DFT results

HSE06 + SOC gives hole transport in Sr2P2Se6 in P2_1/c a Seebeck coefficient (1e+18 cm⁻³ doping, 300 K) of 624 uV/K, a Seebeck coefficient (1e+19 cm⁻³ doping, 300 K) of 427 uV/K, a Seebeck coefficient (1e+20 cm⁻³ doping, 300 K) of 241 uV/K and a Seebeck coefficient (1e+21 cm⁻³ doping, 300 K) of 86 uV/K.
HSE06 + SOC gives free carriers (electrons) in NbAu3Te2Se2 in Cmm2 a Seebeck coefficient (1e+18 cm⁻³ doping, 300 K) of -575 uV/K, a Seebeck coefficient (1e+19 cm⁻³ doping, 300 K) of -379 uV/K, a Seebeck coefficient (1e+20 cm⁻³ doping, 300 K) of -205 uV/K and a Seebeck coefficient (1e+21 cm⁻³ doping, 300 K) of -96 uV/K.
r2SCAN + SOC predicts that electrons in Mo3Te2S4 in P3m1 (remark: The undoped crystal's own electrons and holes change the coefficient by 10 μV/K or more up to 10²⁰ per cm³ at 300 K, up to 10²⁰ at 600 K and up to 10²¹ at 900 K, and the second set's often at heavier doping and lower temperature too. Those values, of which some even have their sign reversed, hang on the overlap, and on giving electrons and holes the same relaxation time. r2SCAN can close a real gap. HSE06 gives these bands no gap) has a Seebeck coefficient (1e+18 cm⁻³ doping, 300 K) of 10 uV/K, a Seebeck coefficient (1e+19 cm⁻³ doping, 300 K) of 9 uV/K, a Seebeck coefficient (1e+20 cm⁻³ doping, 300 K) of -4 uV/K and a Seebeck coefficient (1e+21 cm⁻³ doping, 300 K) of -23 uV/K.
r2SCAN + SOC gives free carriers (electrons) in ZnBaOTe in P6_3mc a Seebeck coefficient (1e+18 cm⁻³ doping, 300 K) of -337 uV/K, a Seebeck coefficient (1e+19 cm⁻³ doping, 300 K) of -167 uV/K, a Seebeck coefficient (1e+20 cm⁻³ doping, 300 K) of -112 uV/K and a Seebeck coefficient (1e+21 cm⁻³ doping, 300 K) of -35 uV/K.
HSE06 + SOC gives hole transport in YLa3O6 in R-3 (remark: The holes are so heavy that they may hop rather than move in bands, which the calculation assumes) a Seebeck coefficient (1e+18 cm⁻³ doping, 300 K) of 793 uV/K, a Seebeck coefficient (1e+19 cm⁻³ doping, 300 K) of 594 uV/K, a Seebeck coefficient (1e+20 cm⁻³ doping, 300 K) of 396 uV/K and a Seebeck coefficient (1e+21 cm⁻³ doping, 300 K) of 195 uV/K.
r2SCAN + SOC gives hole transport in AlInZnSe4 in I-4 a Seebeck coefficient (1e+18 cm⁻³ doping, 300 K) of 474 uV/K, a Seebeck coefficient (1e+19 cm⁻³ doping, 300 K) of 291 uV/K, a Seebeck coefficient (1e+20 cm⁻³ doping, 300 K) of 169 uV/K and a Seebeck coefficient (1e+21 cm⁻³ doping, 300 K) of 85 uV/K.
HSE06 + SOC gives free carriers (electrons) in RbSbO2 in C2/c a Seebeck coefficient (1e+18 cm⁻³ doping, 300 K) of -497 uV/K, a Seebeck coefficient (1e+19 cm⁻³ doping, 300 K) of -301 uV/K, a Seebeck coefficient (1e+20 cm⁻³ doping, 300 K) of -122 uV/K and a Seebeck coefficient (1e+21 cm⁻³ doping, 300 K) of -30 uV/K.
HSE06 + SOC predicts that free carriers (electrons) in Ca2GeSe3 in Immm has a Seebeck coefficient (1e+18 cm⁻³ doping, 300 K) of -492 uV/K, a Seebeck coefficient (1e+19 cm⁻³ doping, 300 K) of -297 uV/K, a Seebeck coefficient (1e+20 cm⁻³ doping, 300 K) of -118 uV/K and a Seebeck coefficient (1e+21 cm⁻³ doping, 300 K) of -34 uV/K.
r2SCAN + SOC gives free carriers (electrons) in Al2CaGe2O8 in P-3 a Seebeck coefficient (1e+18 cm⁻³ doping, 300 K) of -390 uV/K, a Seebeck coefficient (1e+19 cm⁻³ doping, 300 K) of -201 uV/K and a Seebeck coefficient (1e+20 cm⁻³ doping, 300 K) of -62 uV/K.
HSE06 predicts that electrons in beta′-As2Te3 in P21/m has a Seebeck coefficient (1e+18 cm⁻³ doping, 300 K) of -377 uV/K, a Seebeck coefficient (1e+19 cm⁻³ doping, 300 K) of -205 uV/K, a Seebeck coefficient (1e+20 cm⁻³ doping, 300 K) of -106 uV/K and a Seebeck coefficient (1e+21 cm⁻³ doping, 300 K) of -35 uV/K.
HSE06 + SOC gives holes in La2Sn2O7 in Fd-3m a Seebeck coefficient (1e+18 cm⁻³ doping, 300 K) of 676 uV/K, a Seebeck coefficient (1e+19 cm⁻³ doping, 300 K) of 479 uV/K, a Seebeck coefficient (1e+20 cm⁻³ doping, 300 K) of 286 uV/K and a Seebeck coefficient (1e+21 cm⁻³ doping, 300 K) of 118 uV/K.
r2SCAN + SOC gives hole transport in HfCuTlSe3 in Cmcm (remark: The undoped crystal's own electrons and holes change the coefficient by 10 μV/K or more up to 10¹⁸ per cm³ at 600 K and up to 10¹⁹ at 900 K, and the second set's often at heavier doping and lower temperature too. Those values hang on the gap, and on giving electrons and holes the same relaxation time. r2SCAN usually makes a gap too narrow. HSE06 gives these bands a gap of 1.19 eV) a Seebeck coefficient (1e+18 cm⁻³ doping, 300 K) of 503 uV/K, a Seebeck coefficient (1e+19 cm⁻³ doping, 300 K) of 306 uV/K, a Seebeck coefficient (1e+20 cm⁻³ doping, 300 K) of 120 uV/K and a Seebeck coefficient (1e+21 cm⁻³ doping, 300 K) of 22 uV/K.